Simulation summary

| Crystal | Space group | Case | Functional | Work function φ [eV] | measured |
|---|---|---|---|---|---|
| dimolybdenum nitride | Cmcm, orthorhombic | (001) face | r²SCAN | 5.5 | Mo2N (phase not stated): work function 5.33 eV |